## Nb2VS9 (P21/m)
r²SCAN+rVV10 results
maximum on-site magnetic moment: 0.85 μ_B
saturation magnetization: 0.01 T
magnitude of the spin polarization at the Fermi level: 55 %
magnetic energy difference ΔE = E_other − EFM (lowest-energy other order): -12 meV per magnetic atom